DFT results

Task: estimate the HISS result for Si substituting for In, with H added, near the a-Al2O3/a-In3GaZn2O8 interface (2.3 Å into the amorphous In3GaZn2O8 from interface 1) (remark: one site in one model; includes a wider rearrangement of the stack; not checked against measurements).
Answer: energy of reaction for passivation, atoms referenced to H2 molecules, Fermi energy at midgap of a-In3GaZn2O8 (negative = exothermic) -2.31 eV

Q: What does DFT-r2SCAN give for V_O+2H near the interface of a-SiO2 on a-InGaZnO4 (model 2) (0.4 Å into the amorphous SiO2 from interface 1) (remark: one site in one model; includes a wider rearrangement of the stack; not checked against measurements)?
A: The energy of reaction for passivation, atoms referenced to H2 molecules, Fermi energy at midgap of a-InGaZnO4 (negative = exothermic) is -2.55 eV.

Task: estimate the DFT-HSE06 result for an O vacancy with added H near the interface of HfO2/SiO2 on Si0.75Ge0.25(001) strained to Si (0.1 Å into the amorphous SiO2 from interface 1, the upper (001) face of Si0.75Ge0.25 against SiO2) (remark: one site in one model; not checked against measurements).
Answer: passivation energy referenced to molecular H2 (negative = exothermic, EF at mid-gap of Si0.75Ge0.25) 0.76 eV

Task: estimate the DFT-r2SCAN result for a Si dangling bond (backed by three Si) with added H near the interface of nitrided SiO2 on Si(001) (1.4 Å into the Si from interface 1) (remark: one site in one model; a lower structure may be missing; the same calculation in HSE06 missed its lab check).
Answer: E(products) − E(reactants) for passivation by atom exchange with molecular H2, with εF at silicon midgap -1.14 eV

Task: estimate the HISS result for a Si dangling bond (backed by two Si and one O) with added H near the interface of HfO2/nitrided SiO2 on Si(001) (0.4 Å into the Si from interface 4, the lower (001) face of Si against SiO2) (remark: one site in one model; a lower structure may be missing; the same calculation in HSE06 missed its lab check).
Answer: E(products) − E(reactants) for passivation by atom exchange with molecular H2, with εF at silicon midgap -1.45 eV

Q: What does HISS give for near-interfacial V_O defect with one H atom added, a-HfO2 on a-InGa3Zn2O8 (0.7 Å into the amorphous InGa3Zn2O8 from interface 2) (remark: one site in one model; a lower structure may be missing; the passivant doesn't stay bonded at the defect; a nearby site is lower; a lower state of another sort isn't counted; includes a wider rearrangement of the stack; its depth differs with its charge; not checked against measurements)?
A: The energy of reaction for passivation, atoms referenced to H2 molecules, Fermi energy at midgap of a-InGa3Zn2O8 (negative = exothermic) is -1.67 eV.

Q: What does DFT-r2SCAN give for Hf on Zn's site with added H near the interface of amorphous HfO2 on amorphous InGaZn4O7 (2.1 Å into the amorphous InGaZn4O7 from interface 1) (remark: one site in one model; not checked against measurements)?
A: The energy of reaction for passivation, atoms referenced to H2 molecules, Fermi energy at midgap of a-InGaZn4O7 (negative = exothermic) is -1.53 eV.

Q: What does DFT-r2SCAN give for an O vacancy with added H near the interface of amorphous HfO2 on amorphous InGaZnO4 (2.4 Å into the amorphous InGaZnO4 from interface 1) (remark: one site in one model; includes a wider rearrangement of the stack; a lower structure may be missing; the passivant doesn't stay bonded at the defect; its depth differs with its charge; not checked against measurements)?
A: The energy of reaction for passivation, atoms referenced to H2 molecules, Fermi energy at midgap of a-InGaZnO4 (negative = exothermic) is -1.86 eV.

Q: What does HISS give for an O vacancy with added H near the interface of amorphous Al2O3 on β-Ga2O3(-201) (1.1 Å into the β-Ga2O3 from interface 1) (remark: one site in one model; the passivant doesn't stay bonded at the defect; its depth differs with its charge; not checked against measurements)?
A: The passivation reaction energy (negative if exothermic) exchanging atoms with H2 molecules (Fermi level at mid-gap of β-Ga2O3) is -1.17 eV.

Task: estimate the DFT-r2SCAN result for a near-interface N dangling-bond defect (N bonded to two Si) with additional H in Si2N2O/Si(001) (4.7 Å into the amorphous Si2N2O from interface 2) (remark: one site in one model; a lower structure may be missing; not checked against measurements).
Answer: E(products) − E(reactants) for passivation by atom exchange with molecular H2, with εF at silicon midgap -1.78 eV

Task: estimate the DFT-HSE06 result for near-interfacial V_In defect with one H atom added, a-HfO2 on a-In3GaZn2O8 (3.2 Å into the amorphous In3GaZn2O8 from interface 1) (remark: one site in one model; not checked against measurements).
Answer: energy of reaction for passivation, atoms referenced to H2 molecules, Fermi energy at midgap of a-In3GaZn2O8 (negative = exothermic) -2.37 eV

Q: What does DFT-r2SCAN give for an N dangling bond (backed by two Si) with added H near the interface of SiO2 on Si3N4 (4.4 Å into the amorphous Si3N4 from interface 1) (remark: one site in one model; a lower structure may be missing; not checked against measurements)?
A: The energy of reaction for passivation, atoms referenced to H2 molecules, Fermi energy at midgap of a-Si3N4 (negative = exothermic) is -1.40 eV.

Q: What does DFT-r2SCAN give for a Si dangling bond (backed by three Si, a centre of the Pb family) with added H near the interface of SiO2 on Si0.75Ge0.25(110) strained to Si (0.8 Å into the Si0.75Ge0.25 from interface 2) (remark: one site in one model; a lower structure may be missing; the same calculation in HSE06 missed its lab check)?
A: The passivation energy referenced to molecular H2 (negative = exothermic, EF at mid-gap of Si0.75Ge0.25) is -1.03 eV.

Task: estimate the HISS result for V_Ga + H near the interface of an amorphous Al2O3 film on amorphous InGaZnO4 (2.2 Å into the amorphous InGaZnO4 from interface 1) (remark: one site in one model; includes a wider rearrangement of the stack; the passivant doesn't stay bonded at the defect; its depth differs with its charge; not checked against measurements).
Answer: energy of reaction for passivation, atoms referenced to H2 molecules, Fermi energy at midgap of a-InGaZnO4 (negative = exothermic) -2.47 eV

Task: estimate the DFT-HSE06 result for a Si dangling bond (backed by two N and one O) with added H near the interface of Si4O5N2 on Si(001) (1.9 Å into the amorphous Si4O5N2 from interface 1) (remark: one site in one model; a lower structure may be missing; not checked against measurements).
Answer: E(products) − E(reactants) for passivation by atom exchange with molecular H2, with εF at silicon midgap -1.26 eV

Task: estimate the HISS result for near-interfacial V_O defect with one H atom added, a-HfO2 on a-In2O3 (2.0 Å into the amorphous HfO2 from interface 1) (remark: one site in one model; a lower structure may be missing; the passivant doesn't stay bonded at the defect; not checked against measurements).
Answer: energy of reaction for passivation, atoms referenced to H2 molecules, Fermi energy at midgap of a-In2O3 (negative = exothermic) -2.78 eV

Task: estimate the DFT-HSE06 result for near-interfacial V_O defect with one H atom added, a-Al2O3 on a-InGaZn4O7 (0.2 Å into the amorphous InGaZn4O7 from interface 2) (remark: one site in one model; a lower structure may be missing; the passivant doesn't stay bonded at the defect; includes a wider rearrangement of the stack; not checked against measurements).
Answer: energy of reaction for passivation, atoms referenced to H2 molecules, Fermi energy at midgap of a-InGaZn4O7 (negative = exothermic) -2.15 eV

Q: What does r2SCAN+rVV10 give for an O dangling bond (back-bonded to two Hf atoms) with added H near the amorphous HfO2/monolayer WSe2 interface (1.4 Å into the amorphous HfO2 from interface 2) (remark: one site in one model; a lower structure may be missing; not checked against measurements)?
A: The passivation reaction energy (negative if exothermic) exchanging atoms with H2 molecules (Fermi level at mid-gap of monolayer WSe2) is -0.91 eV.

Task: estimate the DFT-r2SCAN result for an O dangling bond (backed by one Ge) with added H near the interface of GeO2 on Ge(001) (model 2) (4.3 Å into the amorphous GeO2 from interface 2) (remark: one site in one model; a lower structure may be missing; includes a wider rearrangement of the stack; not checked against measurements).
Answer: E(products) − E(reactants) for passivation by atom exchange with molecular H2, with εF at germanium midgap -1.60 eV

Q: What does DFT-HSE06 give for the H-decorated Ge dangling-bond defect (two Ge-Ge back bonds, one Ge-O back bond) close to the Ge(001)-Al2O3 interface (0.8 Å into the Ge from interface 1, the upper (001) face of Ge against Al2O3) (remark: one site in one model; a lower structure may be missing; not checked against measurements)?
A: The E(products) − E(reactants) for passivation by atom exchange with molecular H2, with εF at germanium midgap is -0.60 eV.

Task: estimate the HISS result for C on Si's site with added H near the interface of SiO2 on the polar faces of 4H-SiC (0.8 Å into the 4H-SiC from interface 1, the Si face, (0001), of 4H-SiC against SiO2) (remark: one site in one model; the passivant doesn't stay bonded at the defect; not checked against measurements).
Answer: energy of the passivation reaction with atoms taken from or returned to H2 molecules, for a Fermi level in the middle of the 4H-SiC band gap (negative when exothermic) -0.45 eV

Task: estimate the HISS result for a Ge dangling bond (backed by two Si and one Ge) with added H near the interface of SiO2 on relaxed Si0.25Ge0.75(001) (1.4 Å into the Si0.25Ge0.75 from interface 1) (remark: one site in one model; a lower structure may be missing; the same calculation in HSE06 missed its lab check).
Answer: passivation energy referenced to molecular H2 (negative = exothermic, EF at mid-gap of Si0.25Ge0.75) -0.89 eV

Q: What does HISS give for a near-interface N dangling-bond defect (N bonded to two Si) with additional H in Si3N4/Si(001) (0.4 Å into the amorphous Si3N4 from interface 1) (remark: one site in one model; the defect moves or rebonds away from this site; a lower structure may be missing; not checked against measurements)?
A: The E(products) − E(reactants) for passivation by atom exchange with molecular H2, with εF at silicon midgap is -1.06 eV.

Q: What does DFT-r2SCAN give for Sn substituting for In, with extra H, close to the interface of amorphous Al2O3 with bixbyite-type In2O3(001) (3.7 Å into the bixbyite In2O3 from interface 1) (remark: one site in one model; not checked against measurements)?
A: The energy change on passivation, with atoms drawn from or returned to molecular H2 and the Fermi energy at the bandgap center of bixbyite-phase In2O3 (negative if energy is released) is -0.62 eV.

Task: estimate the DFT-r2SCAN result for the H-decorated dangling bond on an As atom bonded to two Ga and one In near the interface between Al2O3 and the In0.5Ga0.5As(110) substrate (0.6 Å into the In0.5Ga0.5As from interface 1, the upper (110) face of In0.5Ga0.5As against Al2O3) (remark: one site in one model; the defect moves or rebonds away from this site; a lower structure may be missing; not checked against measurements).
Answer: passivation energy referenced to molecular H2 (negative = exothermic, EF at mid-gap of In0.5Ga0.5As) 0.54 eV

Task: estimate the HISS result for an O dangling bond (back-bonded to two Hf atoms) with added H near the amorphous HfO2/monolayer WS2 interface (1.2 Å into the amorphous HfO2 from interface 1) (remark: one site in one model; a lower structure may be missing; not checked against measurements).
Answer: passivation reaction energy (negative if exothermic) exchanging atoms with H2 molecules (Fermi level at mid-gap of monolayer WS2) -1.93 eV